DFT results

| crystal | system | functional | remark | trap energy E$_T$ − E$_V$ for the +2/+1 transition, with E$_V$ of 4H-SiC [eV] |
|---|---|---|---|---|
| C vacancy near the nitrided SiO$_2$/4H-SiC interfaces on both polar faces | 0.8 Å into the 4H-SiC from interface 2, the C face, (000-1), of 4H-SiC against nitrided SiO2, at a site bonded to 1 O + 3 Si | HISS | one site in one model; a metastable level in HSE06; the defect moves or rebonds away from this site; the same calculation in HSE06 missed its lab check | 1.32 |